Simulation summary

Formula & System & Functional & Remark & Integrated IR absorption intensity per cell, polarised along the surface normal [km/mol] \\
\hline
Q³ α-cristobalite SiO$_2$(101) surface (4.9 SiOH nm⁻²) & band of the symmetric C-H stretch of CH3 bonded to O (2 modes per cell) at the reacting site after the step O-Hf(OMe)3* → O-HfH(OMe)2* + H2C=O (earlier: Hf(OMe)4 monomer binds at O-H and loses OMe as MeOH), 1.6 nm² cell & DFT-PBEsol & not checked against measurements; another conformer than in r2SCAN+rVV10; the product may have lower forms & 57 \\
adsorbate-free Si(100) with tilted dimers in a p(2×2) arrangement & band of the rock of CH3 bonded to Si (mixed with the antisymmetric Si-C stretch of CH3 bonded to Si; the 3rd highest in wavenumber of 3 such; 2 modes per cell) at the reacting site after the step SiMe3Cl → SiMe3* + Cl*, 1.2 nm² cell & DFT-PBEsol & not checked against measurements; the product may have lower forms & 0.0 \\